At the r²SCAN level, TlAgGd2 [#225] shows an elastic shear modulus of 27 GPa and a modulus of elasticity in tension of 71 GPa.